Formula & Symmetry & Functional & Shortest Sn–X distance (X any atom) [Å] \\
\hline
Cd2SnO4 & C2/m, no. 12 & r²SCAN & 2.016 \\